Calculations on Li₂Zn₂(CO₃)₃ [C2, #5] (ion: Li, by: vacancy, directions: 1) with r2SCAN (on a learned potential's structures, which DFT didn't relax again where its forces were small, with any size correction from that potential's own relaxations) yield a lithium vacancy migration energy of 0.14 eV.